DFT results

We ran r2SCAN on copper magnesium vanadium oxide (CuMg2V2O8) (space group #14) (T/K = 600) and found that its lattice thermal conductivity within one 100 nm grain (a) is 2.7 W/(m K), its lattice thermal conductivity within one 100 nm grain (b) is 2.8 W/(m K) and its lattice thermal conductivity within one 100 nm grain (c) is 2.6 W/(m K).
When ZnTeO4 (space group C2/c) (at 600 K) is calculated with r2SCAN, the lattice thermal conductivity within one 100 nm grain (a) is 2.8 W/(m K), the lattice thermal conductivity within one 100 nm grain (b) is 1.7 W/(m K) and the lattice thermal conductivity within one 100 nm grain (c) is 3.5 W/(m K).